Simulation summary

AlN(10-10) surface with every top-layer Al capped by one NH2 and every top-layer N capped by one H, reaction N-AlMe(OiPr)* + NH2 → N-Al(NH2)(OiPr)* + Me (ligand's substitution by a radical; following N-H* + AlMe2(OiPr) → N-AlMe(OiPr)* + CH4; the grafted Al is bonded to one N and one NH2 of the surface), slab model with a 0.93 nm² lateral cell by r2SCAN+rVV10 -> Al-N bond length of the newly formed bond in the product 1.82 angstrom
β-Si3N4(0001) terminated with 6.0 NH2 and 6.0 NH groups per nm², reaction N-AlMe(NH2)* + NH3 → N-Al(NH2)2* + CH4 (co-reactant's ligand exchange; following N-H* + AlMe3 → N-AlMe2* + CH4 and then N-AlMe2* + NH3 → N-AlMe(NH2)* + CH4; the grafted Al is bonded to one N and two NH2 of the surface), simulation box cross-sectional area: 1.50 nm2 by r2SCAN+rVV10 -> length of the newly formed Al–N bond in the product 1.85 angstrom, length of the newly formed H–N bond in the product 1.02 angstrom